DFT results

When ZrNbNO$_{3}$ (P2$_{1}$, #4) is calculated with PBEsol, the aggregate shear-wave velocity V$_{S}$ is 4.126 km/s and the Debye temperature derived from elastic moduli is 613.7 K. We ran PBEsol on InBPSb (R3m, #160) and found that its aggregate shear-wave velocity V$_{S}$ is 2.936 km/s and its Debye temperature derived from elastic moduli is 348.8 K. When InAl$_{2}$P$_{2}$Sb (P3m1, #156) is calculated with PBEsol, the aggregate shear-wave velocity V$_{S}$ is 2.933 km/s and the Debye temperature derived from elastic moduli is 333.6 K. We ran PBE+D3(BJ) on SnS$_{2}$ (I$\bar{4}$2d, #122) and found that its aggregate shear-wave velocity V$_{S}$ is 1.772 km/s and its Debye temperature derived from elastic moduli is 196.5 K. Experiment gives Nb0.5Ta0.5 (alloy, Im-3m) a Debye temperature of 261 K. When TaNb (Cmmm) is calculated with r2SCAN, the aggregate shear-wave velocity V$_{S}$ is 1.972 km/s and the Debye temperature derived from elastic moduli is 252.6 K. When SnGe$_{2}$SiO$_{8}$ (C2/m, #12) is calculated with PBEsol, the aggregate shear-wave velocity V$_{S}$ is 4.680 km/s and the Debye temperature derived from elastic moduli is 727.5 K. When CdTe (F-43m) is measured, the transverse speed of sound is 1.7 km/s (zincblende, 300 K) and the Debye temperature is 160 K (zincblende, calorimetric, low-temperature limit). We ran PBEsol+D3(BJ) on CdTe and found that its aggregate shear-wave velocity V$_{S}$ is 1.463 km/s and its Debye temperature derived from elastic moduli is 152.8 K. When Al$_{3}$As$_{2}$Sb (I$\bar{4}$m2, #119) is calculated with LDA, the aggregate shear-wave velocity V$_{S}$ is 3.091 km/s and the Debye temperature derived from elastic moduli is 353.4 K. When SrHgAsBr (Pmm2) is calculated with PBE, the aggregate shear-wave velocity V$_{S}$ is 1.302 km/s and the Debye temperature derived from elastic moduli is 135.0 K. In the lab, Ni (Fm-3m) shows a transverse speed of sound of 3000 m/s (298 K). In the lab, Ni (phase not stated) shows a Debye temperature of 450 K (low-temperature limit, approximate). We ran PBE on hexagonal close-packed Ni and found that its aggregate shear-wave velocity V$_{S}$ is 2.949 km/s and its Debye temperature derived from elastic moduli is 443.4 K. When AgInSTe (P1, #1) (P1 order with 58% unlike pairs) is calculated with MACE-MPA-0+D3(BJ) (machine-learned potential), the aggregate shear-wave velocity V$_{S}$ is 1.373 km/s and the Debye temperature derived from elastic moduli is 151.0 K. We ran r2SCAN on NaMgF$_{3}$ (Cmcm, #63) (started as Cmcm) and found that its aggregate shear-wave velocity V$_{S}$ is 3.480 km/s and its Debye temperature derived from elastic moduli is 520.1 K. In experiments on Mg (P63/mmc), the transverse speed of sound is 3050 m/s (298 K, annealed) and the Debye temperature is 400 K (low-temperature value). When hcp Mg (P63/mmc) is calculated with PBEsol, the aggregate shear-wave velocity V$_{S}$ is 3.357 km/s and the Debye temperature derived from elastic moduli is 394.2 K. We ran PBEsol on wurtzite MgS (P6$_{3}$mc, #186) (started as wurtzite) and found that its aggregate shear-wave velocity V$_{S}$ is 2.927 km/s and its Debye temperature derived from elastic moduli is 347.5 K. As measured, InP (zincblende, F-43m) has a transverse speed of sound of 3.103 km/s (300 K, one of two shear modes) and a Debye temperature of 420 K (273 K, calorimetric). When wurtzite InP is calculated with LDA, the aggregate shear-wave velocity V$_{S}$ is 2.627 km/s and the Debye temperature derived from elastic moduli is 300.2 K. Experimentally, Si (Fd-3m) has a transverse speed of sound of 5.35 km/s (298 K, isotropic average from elastic moduli). Experimentally, Si (diamond, Fd-3m) has a Debye temperature of 645 K (300 K). When R8 Si (R-3) is calculated with LDA, the aggregate shear-wave velocity V$_{S}$ is 5.020 km/s and the Debye temperature derived from elastic moduli is 636.3 K. We ran PBEsol on HfSn$_{2}$TiO$_{8}$ (C2/m, #12) and found that its aggregate shear-wave velocity V$_{S}$ is 3.751 km/s and its Debye temperature derived from elastic moduli is 547.7 K. When InAl$_{2}$As$_{3}$ (P3m1, #156) is calculated with PBEsol, the aggregate shear-wave velocity V$_{S}$ is 2.785 km/s and the Debye temperature derived from elastic moduli is 317.6 K. When LiCu$_{7}$O$_{4}$ (C2/m, #12) is calculated with PBEsol, the aggregate shear-wave velocity V$_{S}$ is 1.191 km/s and the Debye temperature derived from elastic moduli is 174.7 K. When MgCd2HgTe4 (Cm) is calculated with PBE, the aggregate shear-wave velocity V$_{S}$ is 1.511 km/s and the Debye temperature derived from elastic moduli is 153.8 K. We ran PBEsol on Al7P6As (Cm) and found that its aggregate shear-wave velocity V$_{S}$ is 4.178 km/s and its Debye temperature derived from elastic moduli is 503.8 K. We ran PBE on HfGeO$_{4}$ (Cmmm, #65) and found that its aggregate shear-wave velocity V$_{S}$ is 3.773 km/s and its Debye temperature derived from elastic moduli is 558.0 K. When HfZrO$_{4}$ (P2$_{1}$/c, #14) is calculated with PBEsol, the aggregate shear-wave velocity V$_{S}$ is 3.669 km/s and the Debye temperature derived from elastic moduli is 524.5 K. When Zr$_{3}$GeO$_{8}$ (C2/m, #12) is calculated with vdW-DF2, the aggregate shear-wave velocity V$_{S}$ is 4.156 km/s and the Debye temperature derived from elastic moduli is 587.2 K. We ran vdW-DF-cx on CoMo$_{2}$ (Fmmm, #69) and found that its aggregate shear-wave velocity V$_{S}$ is 2.800 km/s and its Debye temperature derived from elastic moduli is 393.4 K. We ran PBE on AlNbO$_{4}$ (Cmmm, #65) and found that its aggregate shear-wave velocity V$_{S}$ is 4.787 km/s and its Debye temperature derived from elastic moduli is 721.5 K. We ran r2SCAN on In2AlP2As (P3m1) and found that its aggregate shear-wave velocity V$_{S}$ is 2.877 km/s and its Debye temperature derived from elastic moduli is 327.6 K. We ran PBE on ZrGeO4 (Cmmm) and found that its aggregate shear-wave velocity V$_{S}$ is 4.313 km/s and its Debye temperature derived from elastic moduli is 634.4 K. We ran PBEsol on TiSn$_{2}$SiO$_{8}$ (P$\bar{1}$, #2) and found that its aggregate shear-wave velocity V$_{S}$ is 4.425 km/s and its Debye temperature derived from elastic moduli is 668.6 K. We ran EAM (force field) on Fe2CoCu (I4/mmm) and found that its aggregate shear-wave velocity V$_{S}$ is 2.208 km/s and its Debye temperature derived from elastic moduli is 326.0 K. Measurements on WO3 (phase not stated) find a Debye temperature of 380 K (1 to 55 K, calorimetric, heat capacity). When h-WO$_{3}$ (P6/mmm, #191) is calculated with PBE, the aggregate shear-wave velocity V$_{S}$ is 4.243 km/s and the Debye temperature derived from elastic moduli is 562.9 K. When SnGeSi$_{2}$O$_{8}$ (C2/m, #12) is calculated with PBEsol, the aggregate shear-wave velocity V$_{S}$ is 5.105 km/s and the Debye temperature derived from elastic moduli is 804.0 K.